First-principles data

PBEsol + Boltzmann transport with electron-phonon scattering run on YPd [#63], axes a < c < b (remark: the same calculation in r2SCAN missed its lab check on Hall coefficients for a constant mean free path; so anisotropic that a polycrystal's value can lie far from the mean; the functionals disagree on the Hall coefficient's sign) finished: weak-field ordinary Hall coefficient at 295 K with the magnetic field along the a axis = -0.310 ×10⁻¹⁰ m³/C, ordinary R_H (B ∥ b, B → 0, 295 K) = 0.834 ×10⁻¹⁰ m³/C, low-field ordinary R_H (295 K, H ∥ c) = -0.249 ×10⁻¹⁰ m³/C, direction-averaged ordinary low-field Hall coefficient R_H at 295 K (negative for electrons) = 0.092 ×10⁻¹⁰ m³/C, μ_Hall (295 K, e-ph scattering only, from direction-averaged quantities) = 0.64 cm²/(V s)
LAK + Boltzmann transport with a constant mean free path run on D022 tantalum trialuminide, structure optimized with r2SCAN (remark: the same calculation in r2SCAN missed its lab check; the mean Hall coefficient's sign depends on the scattering that is assumed) finished: weak-field ordinary Hall coefficient at 295 K with the magnetic field along the a axis = -7.00 ×10⁻¹⁰ m³/C, low-field ordinary R_H (295 K, H ∥ c) = 36.9 ×10⁻¹⁰ m³/C, direction-averaged ordinary low-field Hall coefficient R_H at 295 K (negative for electrons) = 7.62 ×10⁻¹⁰ m³/C
r2SCAN + Boltzmann transport with a constant relaxation time run on hcp calcium metal [#194], structure optimized with r2SCAN (remark: this method missed its lab check on Hall coefficients for a constant mean free path; the mean Hall coefficient's sign depends on the scattering that is assumed) finished: weak-field ordinary Hall coefficient at 295 K with the magnetic field along the a axis = -0.318 ×10⁻¹⁰ m³/C, low-field ordinary R_H (295 K, H ∥ c) = 2.51 ×10⁻¹⁰ m³/C, direction-averaged ordinary low-field Hall coefficient R_H at 295 K (negative for electrons) = 0.624 ×10⁻¹⁰ m³/C
r2SCAN with spin–orbit coupling + Boltzmann transport with a constant mean free path run on LuRhIn [#62], r2SCAN cell and atomic positions, with c > a > b (remark: the same calculation in r2SCAN missed its lab check; so anisotropic that a polycrystal's value can lie far from the mean) finished: weak-field ordinary Hall coefficient at 295 K with the magnetic field along the a axis = 4.35 ×10⁻¹⁰ m³/C, ordinary R_H (B ∥ b, B → 0, 295 K) = 2.71 ×10⁻¹⁰ m³/C, low-field ordinary R_H (295 K, H ∥ c) = 2.52 ×10⁻¹⁰ m³/C, direction-averaged ordinary low-field Hall coefficient R_H at 295 K (negative for electrons) = 3.19 ×10⁻¹⁰ m³/C
r2SCAN with spin–orbit coupling + Boltzmann transport with a constant mean free path run on SrRu2Ge2 [I4/mmm], r2SCAN structure (remark: the same calculation in r2SCAN missed its lab check; the mean Hall coefficient's sign depends on the scattering that is assumed) finished: weak-field ordinary Hall coefficient at 295 K with the magnetic field along the a axis = -9.79 ×10⁻¹⁰ m³/C, low-field ordinary R_H (295 K, H ∥ c) = 5.97 ×10⁻¹⁰ m³/C, direction-averaged ordinary low-field Hall coefficient R_H at 295 K (negative for electrons) = -4.54 ×10⁻¹⁰ m³/C
HSE06 + Boltzmann transport with a constant mean free path run on SrPd2Bi2 [P21/m], r2SCAN structure, axes b < a < c (remark: the same calculation in r2SCAN missed its lab check; without dispersion, so weakly bound layers or chains may lie too far apart; a component's sign depends on the scattering that is assumed; so anisotropic that a polycrystal's value can lie far from the mean) finished: direction-averaged ordinary low-field Hall coefficient R_H at 295 K (negative for electrons) = 1.06 ×10⁻¹⁰ m³/C
RPBE + Boltzmann transport with electron-phonon scattering run on MoSi2-type TaNi2 (remark: the same calculation in r2SCAN missed its lab check on Hall coefficients for a constant mean free path; the lattice has imaginary phonons at 295 K in one or more functionals) finished: weak-field ordinary Hall coefficient at 295 K with the magnetic field along the a axis = 3.71 ×10⁻¹⁰ m³/C, low-field ordinary R_H (295 K, H ∥ c) = 3.60 ×10⁻¹⁰ m³/C, direction-averaged ordinary low-field Hall coefficient R_H at 295 K (negative for electrons) = 3.68 ×10⁻¹⁰ m³/C, μ_Hall (295 K, e-ph scattering only, from direction-averaged quantities) = 20 cm²/(V s)
LAK + Boltzmann transport with a constant mean free path run on YPdGe [#44], relaxed using the r2SCAN functional, a the shortest axis and b the longest (remark: the same calculation in r2SCAN missed its lab check; so anisotropic that a polycrystal's value can lie far from the mean) finished: weak-field ordinary Hall coefficient at 295 K with the magnetic field along the a axis = 2.04 ×10⁻¹⁰ m³/C, ordinary R_H (B ∥ b, B → 0, 295 K) = 6.74 ×10⁻¹⁰ m³/C, low-field ordinary R_H (295 K, H ∥ c) = 6.75 ×10⁻¹⁰ m³/C, direction-averaged ordinary low-field Hall coefficient R_H at 295 K (negative for electrons) = 5.18 ×10⁻¹⁰ m³/C
r2SCAN + Boltzmann transport with a constant mean free path run on Ca2Ir2Si [C2/c], r2SCAN structure, axes b < c < a (remark: this method missed its lab check; the bands' parts of the mean Hall coefficient nearly cancel, so unequal scattering could change even its sign; so anisotropic that a polycrystal's value can lie far from the mean) finished: direction-averaged ordinary low-field Hall coefficient R_H at 295 K (negative for electrons) = 1.80 ×10⁻¹⁰ m³/C
r2SCAN with spin–orbit coupling + Boltzmann transport with a constant mean free path run on ReCoB [#62], r2SCAN cell and atomic positions, with c > a > b (remark: the same calculation in r2SCAN missed its lab check; a component's sign depends on the scattering that is assumed; so anisotropic that a polycrystal's value can lie far from the mean) finished: weak-field ordinary Hall coefficient at 295 K with the magnetic field along the a axis = -0.721 ×10⁻¹⁰ m³/C, ordinary R_H (B ∥ b, B → 0, 295 K) = -5.68 ×10⁻¹⁰ m³/C, low-field ordinary R_H (295 K, H ∥ c) = 1.00 ×10⁻¹⁰ m³/C, direction-averaged ordinary low-field Hall coefficient R_H at 295 K (negative for electrons) = -1.80 ×10⁻¹⁰ m³/C
r2SCAN with spin–orbit coupling + Boltzmann transport with a constant relaxation time run on LuAgSn [#186], structure optimized with r2SCAN (remark: the same calculation in r2SCAN missed its lab check on Hall coefficients for a constant mean free path; the mean Hall coefficient's sign depends on the scattering that is assumed; so anisotropic that a polycrystal's value can lie far from the mean) finished: weak-field ordinary Hall coefficient at 295 K with the magnetic field along the a axis = 16.2 ×10⁻¹⁰ m³/C, low-field ordinary R_H (295 K, H ∥ c) = 28.8 ×10⁻¹⁰ m³/C, direction-averaged ordinary low-field Hall coefficient R_H at 295 K (negative for electrons) = 20.4 ×10⁻¹⁰ m³/C
PBEsol + Boltzmann transport with a constant relaxation time run on TiNiSi-type YPdAl, r2SCAN cell and atomic positions, with c > a > b (remark: the same calculation in r2SCAN missed its lab check on Hall coefficients for a constant mean free path; a component's sign depends on the scattering that is assumed) finished: weak-field ordinary Hall coefficient at 295 K with the magnetic field along the a axis = 1.04 ×10⁻¹⁰ m³/C, ordinary R_H (B ∥ b, B → 0, 295 K) = -3.89 ×10⁻¹⁰ m³/C, low-field ordinary R_H (295 K, H ∥ c) = 4.47 ×10⁻¹⁰ m³/C, direction-averaged ordinary low-field Hall coefficient R_H at 295 K (negative for electrons) = 0.541 ×10⁻¹⁰ m³/C
r2SCAN + Boltzmann transport with a constant mean free path run on AuCd3 [#185], structure optimized with r2SCAN (remark: this method missed its lab check; the bands' parts of the mean Hall coefficient nearly cancel, so unequal scattering could change even its sign) finished: weak-field ordinary Hall coefficient at 295 K with the magnetic field along the a axis = 3.09 ×10⁻¹⁰ m³/C, low-field ordinary R_H (295 K, H ∥ c) = -2.07 ×10⁻¹⁰ m³/C, direction-averaged ordinary low-field Hall coefficient R_H at 295 K (negative for electrons) = 1.37 ×10⁻¹⁰ m³/C
r2SCAN + Boltzmann transport with a constant mean free path run on hexagonal PtPb, structure optimized with r2SCAN (remark: this method missed its lab check; the mean Hall coefficient's sign depends on the scattering that is assumed) finished: weak-field ordinary Hall coefficient at 295 K with the magnetic field along the a axis = -0.477 ×10⁻¹⁰ m³/C, low-field ordinary R_H (295 K, H ∥ c) = -0.745 ×10⁻¹⁰ m³/C, direction-averaged ordinary low-field Hall coefficient R_H at 295 K (negative for electrons) = -0.566 ×10⁻¹⁰ m³/C
PBEsol + Boltzmann transport with a constant mean free path run on YNiC2 [#38], r2SCAN-optimized geometry with lattice parameters a < b < c (remark: the same calculation in r2SCAN missed its lab check; the lattice has imaginary phonons at 295 K in one or more functionals; a component's sign depends on the scattering that is assumed; so anisotropic that a polycrystal's value can lie far from the mean) finished: weak-field ordinary Hall coefficient at 295 K with the magnetic field along the a axis = 15.0 ×10⁻¹⁰ m³/C, ordinary R_H (B ∥ b, B → 0, 295 K) = -1.91 ×10⁻¹⁰ m³/C, low-field ordinary R_H (295 K, H ∥ c) = -1.02 ×10⁻¹⁰ m³/C, direction-averaged ordinary low-field Hall coefficient R_H at 295 K (negative for electrons) = 4.01 ×10⁻¹⁰ m³/C
r2SCAN + Boltzmann transport with a constant relaxation time run on LaRu3Si2 [#191], structure optimized with r2SCAN (remark: this method missed its lab check on Hall coefficients for a constant mean free path; the mean Hall coefficient's sign depends on the scattering that is assumed; so anisotropic that a polycrystal's value can lie far from the mean) finished: weak-field ordinary Hall coefficient at 295 K with the magnetic field along the a axis = 8.01 ×10⁻¹⁰ m³/C, low-field ordinary R_H (295 K, H ∥ c) = -10.5 ×10⁻¹⁰ m³/C, direction-averaged ordinary low-field Hall coefficient R_H at 295 K (negative for electrons) = 1.83 ×10⁻¹⁰ m³/C
HSE06 + Boltzmann transport with a constant relaxation time run on YIr4B4 [#86], structure optimized with r2SCAN (remark: the same calculation in r2SCAN missed its lab check on Hall coefficients for a constant mean free path; so anisotropic that a polycrystal's value can lie far from the mean) finished: weak-field ordinary Hall coefficient at 295 K with the magnetic field along the a axis = 7.04 ×10⁻¹⁰ m³/C, low-field ordinary R_H (295 K, H ∥ c) = 27.6 ×10⁻¹⁰ m³/C, direction-averaged ordinary low-field Hall coefficient R_H at 295 K (negative for electrons) = 13.9 ×10⁻¹⁰ m³/C
r2SCAN with spin–orbit coupling + Boltzmann transport with a constant mean free path run on Sr3Ir4Sn4 [#217], structure optimized with r2SCAN (remark: the same calculation in r2SCAN missed its lab check; the mean Hall coefficient's sign depends on the scattering that is assumed) finished: ordinary low-field Hall coefficient R_H at 295 K (negative for electrons) = 4.74 ×10⁻¹⁰ m³/C
r2SCAN + Boltzmann transport with a constant mean free path run on L12 Al3Sc [Pm-3m], r2SCAN structure (remark: this method missed its lab check; the bands' parts of the mean Hall coefficient nearly cancel, so unequal scattering could change even its sign) finished: ordinary low-field Hall coefficient R_H at 295 K (negative for electrons) = -0.250 ×10⁻¹⁰ m³/C
r2SCAN with spin–orbit coupling + Boltzmann transport with a constant mean free path run on YAuAl [Pnma], r2SCAN structure, axes b < a < c (remark: the same calculation in r2SCAN missed its lab check; a component's sign depends on the scattering that is assumed; so anisotropic that a polycrystal's value can lie far from the mean) finished: weak-field ordinary Hall coefficient at 295 K with the magnetic field along the a axis = 4.79 ×10⁻¹⁰ m³/C, ordinary R_H (B ∥ b, B → 0, 295 K) = -2.20 ×10⁻¹⁰ m³/C, low-field ordinary R_H (295 K, H ∥ c) = 2.28 ×10⁻¹⁰ m³/C, direction-averaged ordinary low-field Hall coefficient R_H at 295 K (negative for electrons) = 1.62 ×10⁻¹⁰ m³/C
RPBE + Boltzmann transport with electron-phonon scattering run on D022 VNi3 (remark: the same calculation in r2SCAN missed its lab check on Hall coefficients for a constant mean free path) finished: weak-field ordinary Hall coefficient at 295 K with the magnetic field along the a axis = 2.07 ×10⁻¹⁰ m³/C, low-field ordinary R_H (295 K, H ∥ c) = 2.52 ×10⁻¹⁰ m³/C, direction-averaged ordinary low-field Hall coefficient R_H at 295 K (negative for electrons) = 2.22 ×10⁻¹⁰ m³/C, μ_Hall (295 K, e-ph scattering only, from direction-averaged quantities) = 14 cm²/(V s)
HSE06 + Boltzmann transport with a constant mean free path run on CsCl-type LuHg [#221], structure optimized with r2SCAN (remark: the same calculation in r2SCAN missed its lab check) finished: ordinary low-field Hall coefficient R_H at 295 K (negative for electrons) = 1.01 ×10⁻¹⁰ m³/C
PBEsol + Boltzmann transport with a constant relaxation time run on A15 Zr3Au [Pm-3n], r2SCAN structure (remark: the same calculation in r2SCAN missed its lab check on Hall coefficients for a constant mean free path; the mean Hall coefficient's sign depends on the scattering that is assumed) finished: ordinary low-field Hall coefficient R_H at 295 K (negative for electrons) = -0.289 ×10⁻¹⁰ m³/C
r2SCAN with spin–orbit coupling + Boltzmann transport with a constant relaxation time run on LaZnGa [P63/mmc], r2SCAN structure (remark: the same calculation in r2SCAN missed its lab check on Hall coefficients for a constant mean free path; the mean Hall coefficient's sign depends on the scattering that is assumed) finished: weak-field ordinary Hall coefficient at 295 K with the magnetic field along the a axis = 1.72 ×10⁻¹⁰ m³/C, low-field ordinary R_H (295 K, H ∥ c) = 9.74 ×10⁻¹⁰ m³/C, direction-averaged ordinary low-field Hall coefficient R_H at 295 K (negative for electrons) = 4.39 ×10⁻¹⁰ m³/C